First-principles data

Task: estimate the DFT-r2SCAN result for Rb7Bi6ScHf2O18 in P-31m, No. 162.
Answer: formation energy from the elements -1.98 eV/atom

Task: estimate the r²SCAN+rVV10 result for Ca3GeO4(O2) in Cmc21, No. 36.
Answer: formation energy from the elements -2.58 eV/atom

Task: estimate the DFT-r2SCAN result for Ti2IrBe in F-43m, No. 216.
Answer: formation energy from the elements -0.52 eV/atom

Q: What does DFT-r2SCAN give for CdScTeS in I4/mmm, No. 139?
A: The formation energy from the elements is -1.05 eV/atom.

Q: What does DFT-r2SCAN give for CoNi3 in I4/mmm, No. 139?
A: The formation energy from the elements is 0.01 eV/atom.

Task: estimate the r²SCAN+rVV10 result for CaMg3Se4 in P4/mmm, No. 123.
Answer: formation energy from the elements -1.65 eV/atom

Q: What does r²SCAN0 give for MnAl7Nb7WO32 in Pm?
A: The formation energy from the elements is -3.02 eV/atom.

Task: estimate the DFT-r2SCAN result for Sc4V6C9 in Cm.
Answer: formation energy from the elements -0.58 eV/atom

Task: estimate the DFT-r2SCAN result for Bi2Al4O9 in Pbam.
Answer: formation energy from the elements -2.66 eV/atom

Q: What does r²SCAN+rVV10 give for Al14As3P11 in P3?
A: The formation energy from the elements is -0.69 eV/atom.

Q: What does DFT-r2SCAN give for Ge11Si5O32 in P-4, No. 81?
A: The formation energy from the elements is -2.13 eV/atom.

Task: estimate the DFT-PBEsol result for LaWCoNiSi2 in P3m1, No. 156.
Answer: formation energy from the elements -0.56 eV/atom